DFT results

Mg3Si2 (space group P43212), (100) surface, 7.8 Å film by DFT-r2SCAN => nearest-neighbor distance averaged over all atoms 2.599 Å, slab thickness between the outermost nuclei 7.294 Å, minimum atomic pair distance r<sub>min</sub> 2.412 Å
ZrTe2 (space group P63mc), Sb substituting for Te (site 2 of 2), 1 in 16 by rev-vdW-DF2 => substitution energy 1.25 eV
tetragonal CHf<sub>2</sub>N<sub>3</sub>Nb<sub>2</sub> (space group P4/mmm), point defect Zr<sub>Hf</sub> (next to 6 N), 1 out of 8 by MS-B86bl => N(E) within ~0.4 eV of E<sub>F</sub> 0.404 states/eV per atom
Fe5Zn (space group Cmmm), (010) surface, 5.9 Å film by DFT-PBEsol => N(E) within ~0.2 eV of E<sub>F</sub> 1.236 states/eV per atom, electron spin polarization in an energy window around E<sub>F</sub> -44.96 %, maximum atom-resolved spin moment 2.566 Bohr magnetons
triclinic BH<sub>3</sub>Na(010) surface (space group P-1), 12.7 Å slab by r²SCAN+D3(BJ) => E<sub>vac</sub> − E<sub>VBM</sub> 4.93 eV
6R-tantalum diselenide, point defect Sn<sub>Se</sub> (site 4 of 4), with 6.25% tin by r²SCAN+rVV10 (remark: doubtful: the cells may differ in a second way, such as a distortion that only some of them made, so their differences needn't come from the stated change) => N(E) within ~0.4 eV of E<sub>F</sub> 0.508 states/eV per atom
tetragonal Ba<sub>3</sub>Mg<sub>4</sub>Zn<sub>4</sub> (space group I-42m), point defect Sr<sub>Ba</sub>, 1 out of 9 by vdW-DF-C09 (remark: doubtful: it includes the strain energy of another functional's geometry) => substitution energy -0.01 eV
orthorhombic ordered Mg<sub>0.5</sub>Cd<sub>0.5</sub>S<sub>0.75</sub>Se<sub>0.25</sub> (space group Amm2) by DFT-PBEsol => m<sub>e</sub>* 0.18 m0
PdTe5 (space group P2/m), Mn substituting for Pd, 1 in 4 by DFT-r2SCAN => lattice parameter a 5.263 Å, b lattice parameter 4.140 Å, lattice parameter c 8.284 Å, ⟨d⟩ from the doped site to its 6 NNs 2.790 Å, volumetric strain based on volume per atom 1.554 %
orthorhombic dicalcium cuprate (Ca<sub>2</sub>CuO<sub>3</sub>) (space group Immm), point defect Cl<sub>O</sub> (next to 2 Cu), 1 out of 15 by DFT-PBEsol => substitution energy 2.95 eV
tetragonal FeNi<sub>2</sub>Pt (space group I4/mmm), point defect Fe<sub>Ni</sub><sup>0</sup>, relative to the pure elements, supercell of 32 atoms by SevenNet-l3i5 (machine-learned potential) => defect formation energy 0.08 eV
monoclinic Si<sub>4</sub>Ti<sub>2</sub>V<sub>3</sub>(010) surface (space group P2<sub>1</sub>/c), 9.6 Å slab by DFT (LDA) => N(E) within ~0.2 eV of E<sub>F</sub> 0.737 states/eV per atom
rhombohedral CaMn<sub>2</sub>O<sub>6</sub>Sn (space group R3) by r²SCAN+rVV10 => maximum atom-resolved spin moment 4.068 Bohr magnetons
tetragonal Ag<sub>2</sub>ScY<sub>3</sub>(101) surface (space group P4/mmm), 13.6 Å slab by mBEEF => electron work function 3.45 eV
tetragonal Ba<sub>3</sub>O<sub>6</sub>Ti<sub>2</sub> (space group I4/mmm), point defect Cd<sub>Ti</sub>, 1 out of 6 by r²SCAN+SOC (remark: doubtful: it includes the strain energy of another functional's geometry) => substitution energy 2.91 eV
Bi3AsSe3 (space group P21/m) by vdW-DF3-opt1 (remark: doubtful: it includes the strain energy of another functional's geometry) => ΔH<sub>f</sub> -0.21 eV/atom